Calculations on Se replacing N at an edge-type threading dislocation with an a-type Burgers vector in aluminium nitride (space group P6<sub>3</sub>mc) (Burgers vector 1/3⟨11-20⟩, line along [0001], glide plane (1-100), core structure: 4 ring, one defect per 10.0 Å of line) with HSE06 on r2SCAN geometries (remark: the same calculation in r2SCAN missed its lab check in Si; the clean core has a lower form, which was corrected for; the core shifts or is rebuilt, so it depends on the defects' spacing) yield a segregation energy to the dislocation with E<sub>F</sub> at VBM + 0.5 eV, sign chosen so that positive means attraction of 3.38 eV and a segregation energy to the dislocation with E<sub>F</sub> at VBM + 3.72 eV, sign chosen so that positive means attraction of 3.79 eV.

With HSE, we obtain for substitutional P on the Si site complexed with a C vacancy defect in 3C-carborundum (space group F-43m) (3C polytype, charge 0, spin 1/2, about Cs symmetry, nucleus: Si with 3 C at 1.87 to 1.89 Å, with the most spin) a site spin magnetisation (Voronoi-cell integration) of 0.339 electrons, a local s-channel spin population (PAW-sphere projection) of 0.040 electrons, a p-projected spin magnetization within the atom's PAW sphere of 0.129 electrons and a d-orbital spin population in the atom's PAW sphere of 0.002 electrons.

With r2SCAN+rVV10, we obtain for the etch step (*O)3SiF + HF(g) + H2O(g) → (*O)2SiF2 + *OH + H2O(g) (HF breaking the Si-O back bond, with H2O as the proton's relay) on (101) α-cristobalite SiO<sub>2</sub> bearing 4.9 NH<sub>2</sub> groups per nm² (1.63 nm² cell) (remark: a proton is already shared or passed in the adsorbed state; other bonds change too; the surface is metastable, as it has a lower form) a ΔE<sub>ZPE</sub>, adsorbed reactant to TS of -0.03 eV and a vibrational zero-point term in the energy of co-adsorption of both unreacted molecules of 0.24 eV.

With r²SCAN, we obtain for Hf diffusion by exchange with a vacancy in tantalum(III) nitride (space group P-6m2) (on Ta's site, paired with a vacancy of Ta, rich limits set by the pure elements or spontaneous vacancies, ignoring other compounds) (remark: this method missed its lab check; diffusion in real samples may be far faster) a diffusion activation energy at the equilibrium vacancy concentration under Ta-rich conditions of 7.24 eV and a diffusion activation energy at the equilibrium vacancy concentration under N-rich conditions of 4.58 eV.

Calculations on substitutional Hf on the La site complexed with substitutional Zr on the La site in hexagonal lanthanum sesquioxide (charge +1, spin 1/2, about Cs symmetry, nucleus: Hf with 6 O at 2.12 to 2.14 Å, part of the defect, 4.0 Å from the atom with the most spin) with HSE (remark: this charge is never the stable one; the isotropic part lacks core polarization) yield a smallest-magnitude principal value of the ¹⁷⁷Hf hyperfine tensor of 17.1 MHz, a ¹⁷⁷Hf principal hyperfine coupling constant (middle by magnitude) of 17.3 MHz and a ¹⁷⁷Hf principal hyperfine coupling constant (largest in magnitude) of 18.9 MHz.

With r²SCAN, we obtain for Al on Y's site next to Hf on Y's site in cubic Y2O3 (space group Ia-3) (in its lowest form at each charge) (remark: the supercell may bias an open shell's anisotropy; unreliable, as a carrier is only weakly bound; not checked against measurements) a minimum dE_f/dε over defect orientations for biaxial tensile strain in the (001) plane, charge state 0 of 119 meV/%, a max. slope of formation energy vs. (001) biaxial tensile strain across orientational variants of the defect, charge 0 of 147 meV/%, a strain sensitivity of the defect formation energy under [110] uniaxial tensile stress, signed minimum over orientations (q = 0) of -15 meV/% and a maximum ∂E<sub>form</sub>/∂ε over orientations, uniaxial tension along [110] with lateral relaxation, charge state 0 of 111 meV/%.

Calculations on a Ga atom (bonded to 4 O; 3.48 Å from the defect) at an O vacancy holding two H (charge +2; as one H on metal and a hydroxyl; the missing O was bonded to 3 Ga; nearest metals Ga at 1.7 Å, Ga at 2.1 Å, Ga at 2.9 Å, Ga at 3.3 Å and Ga at 3.4 Å) in a-Ga<sub>2</sub>O<sub>3</sub> with LAK on r2SCAN geometries (remark: such values missed their lab check; a learned potential made the glass) yield a ⁷¹Ga quadrupolar coupling constant C_Q of 26.1 MHz.

With rev-vdW-DF2, we obtain for the sublimation Sr2(iPr-guan)4(s) → Sr2(iPr-guan)4(g) (molecular crystal, space group P-1, 2 formula units per primitive cell) (remark: this method missed its lab check on differences between like compounds; this functional's sublimation energies depend on the pseudopotentials) a sublimation energy at 0 K without ZPE of 196.6 kJ/mol, a latent heat of sublimation at 298 K, estimated by subtracting 2RT from the static energy of 191.6 kJ/mol, a cohesive energy of the crystal relative to unrelaxed molecules of 212.9 kJ/mol and a molecular relaxation energy (gas-phase minimum minus isolated molecule at its crystal geometry) of -16.3 kJ/mol.